With DFT (r2SCAN), we obtain for Fr2TiH6 [P-3m1] an elastic Debye temperature θ_D of 157.9 K.

With DFT (PBEsol), we obtain for Ge4PdPt3 [Pm] an elastic Debye temperature θ_D of 292.1 K.